Task: estimate the r²SCAN result for Na on Ga's site at the threading edge (a-type) dislocation in GaN (space group P63mc) (Burgers vector 1/3⟨11-20⟩, line along [0001], glide plane (1-100), core structure: 5/7 ring, one defect per 10.4 Å of line) (remark: not checked against measurements).
Answer: +1/0 charge-state transition energy at the dislocation core, referenced to the bulk valence band edge 1.25 eV, 0/-2 charge-state transition energy at the dislocation core, referenced to the bulk valence band edge 1.38 eV, charge transition level ε(+1/0) in the bulk, relative to the VBM 0.12 eV, charge transition level ε(0/-1) in the bulk, relative to the VBM 0.51 eV and charge transition level ε(-1/-2) in the bulk, relative to the VBM 0.82 eV

Task: estimate the RPBE result for interstitial-mechanism diffusion of N along the Σ3 (112)/[1-10] symmetric tilt grain boundary of IrAl (CsCl type) (remark: not checked against measurements).
Answer: energy of the defect at the boundary minus that of the same defect in bulk IrAl -1.60 eV

Task: estimate the RPBE//rev-vdW-DF2 result for the reaction chd* → cyclo[CH2CHCHCHCHCH]* + H* on Ru(0001) precovered with 1.3 dmbd per nm² (1.59 nm² cell, chd: 1,3-cyclohexadiene, dmbd: 2,3-dimethylbutadiene) (remark: the clean surface's cell may differ in width).
Answer: coverage-induced shift of the transition-state energy from its clean-surface value, both relative to the gas phase 0.42 eV

Task: estimate the HSE06 ΔSCF on r²SCAN+rVV10 geometries result for a C atom (in C8H25N4Sn; bonded to 3 H and N; C-N 1.45 Å; one of 6 alike) of reacted Sn(NMe2)4 (turned into C8H25N4Sn (with H from the slab, on Hf and O)) on hydroxylated monoclinic HfO2(-111) slab carrying 2.3 terminal OH groups, 2.3 bridging OH groups and 2.3 H2O molecules per square nanometer of surface (areal coverage of 0.76 per square nanometer) (remark: not checked against measurements; other products may be lower).
Answer: C 1s binding energy shift with respect to C bound to 3 H and one N in gas-phase TDMASn -0.72 eV

Task: estimate the r²SCAN result for an H atom (neighbours In at 1.87 Å (which has 5 O), In at 2.01 Å (5 O); nearest O at 2.58 and 2.68 Å) at an O vacancy holding one H (charge -1; as H on metal; the missing O was bonded to 3 In; nearest metals In at 1.9 Å, In at 2.0 Å, In at 2.4 Å, In at 3.0 Å and Ga at 3.5 Å) in a-In–Ga–Zn–O with cation ratio In:Ga:Zn = 3:2:1 (remark: such values missed their lab check, which had only other elements; a learned potential made the glass; metals trap two of the electrons, and in HSE06 such forms are almost never as stable as charge +1).
Answer: electric quadrupole coupling constant C_Q of the ²H nucleus 0.036 MHz and EFG tensor asymmetry 0.81

Q: What does r²SCAN+rVV10//rev-vdW-DF2 give for CH3CH(CH2)CH3(ads) → CH3C(CH2)CH3(ads) + H(ads) on RuAl(110) with mixed Al/Ru termination (remark: the same calculation in rev-vdW-DF2 missed its lab check; the slab's lower magnetic state isn't used)?
A: The reaction barrier measured from the adsorbed reactant is 0.09 eV.

Task: estimate the LAK on r²SCAN geometries result for an O atom (bonded to 2 In and 2 Zn; 2.92 Å from the defect) at interstitial H (charge +1; as a hydroxyl; nearest metals Zn at 2.5 Å, Zn at 2.6 Å, Zn at 2.6 Å, In at 2.6 Å and In at 2.8 Å) in amorphous indium zinc oxide with an atomic In:Zn ratio of 1:1 (remark: such values missed their lab check; a learned potential made the glass).
Answer: ¹⁷O quadrupolar coupling constant C_Q -1.91 MHz

Task: estimate the r²SCAN+rVV10 result for the etch step (*GeH)(*Si)2Si(OH) + HF(g) → (*GeH)(*Si)2SiF + H2O(g) (HF replacing OH) on Si0.5Ge0.5(100) surface with OH on the Si atom and H on the Ge atom of every dimer, on alternating sides of the dimer row (reacting Si initially bonded to O (1.66 Å), Si (2.35 Å), Si (2.36 Å) and Ge (2.47 Å), breaking the 1.66 Å bond, cell area 1.22 nm²) (remark: its k-points omit Γ, so the gap may be too wide; one random arrangement of the alloy).
Answer: slab HOMO energy vs. vacuum before the reaction step -4.73 eV, vacuum-referenced lowest unoccupied eigenvalue of the slab prior to the step -3.24 eV and highest occupied energy level of the slab relative to vacuum after the reaction step and removal of any gaseous product -4.91 eV